Computed values

Formula & Symmetry & Theory & Result \\
\hline
HfB$_{2}$O$_{5}$ & I4$_{1}$/amd & r²SCAN & clamped-ion permittivity ε$_{∞}$ computed with the r2SCAN functional 3.38 \\
HeCuF$_{3}$ & R$\bar{3}$c & r²SCAN & calculated band-gap energy 1.3 eV \\
Li$_{4}$O(SO$_{4}$) & C2 & r2SCANh & formation energy per atom -2.0 eV per atom \\
TlCuPdPtO$_{4}$ & C2/m & HSE06+D3 & maximum on-site magnetic moment 0.67 Bohr magnetons; μ$_{0M}$ 0.00 T \\
Sr8(O2)9 & P-1 & r²SCAN & formation energy per atom -1.9 eV per atom \\
NaBaNbO$_{4}$ & I$\bar{4}$ & GGA-PBE & density ρ 4.11 g/cm3; formation energy with respect to competing phases 71 meV atom⁻¹; atomization energy per atom 5.79 eV per atom \\
KNaEuTaO5 & P4/nmm & r²SCAN & magnetic moment per atom 0.0 μB/atom \\
Sr$_{2}$CmTaO$_{6}$ & P1 & r²SCAN & maximum on-site magnetic moment 6.37 Bohr magnetons; μ$_{0M}$ 0.00 T; lowest energy among non-FM spin configurations, referenced to FM -6 meV per magnetic atom \\
SrSnN$_{2}$ & Amm2 & a learned potential, which relaxed it where DFT didn't & MLIP-optimized volume 16.23 A^3/atom; formation energy after relaxation with a machine-learned potential only -0.299 eV per atom; MLIP E$_{hull}$ (MLIP-relaxed structure) 165 meV atom⁻¹ \\
CoInF$_{3}$ & Pm$\bar{3}$m & r2SCAN+U & density ρ 5.43 g/cm3; formation energy with respect to competing phases 159 meV atom⁻¹ \\
CsCrTe2 & R-3m & r2SCAN+rVV10 & maximum on-site magnetic moment 3.26 Bohr magnetons; μ$_{0M}$ 0.00 T; lowest energy among non-FM spin configurations, referenced to FM -1 meV per magnetic atom \\
Mn$_{2}$NiRh & P4/mmm & r²SCAN & magnetic moment per atom 2.3 μB/atom \\
Co(OH)F & Pmn21 & r2SCAN+rVV10 & formation energy per atom -1.6 eV per atom \\
Gd$_{7}$Pt$_{6}$Bi$_{7}$ & R3 & r²SCAN & density ρ 11.74 g/cm3; formation energy with respect to competing phases 21 meV atom⁻¹; atomization energy per atom 5.01 eV per atom; DOS at the Fermi level 0.00 per eV per atom \\
Ba$_{2}$Ag$_{2}$W$_{3}$O$_{12}$ & P1 & r²SCAN & volume 18 A^3/atom \\
bismuth copper oxytelluride & P4/nmm & HSE & formation energy per atom -0.6 eV per atom \\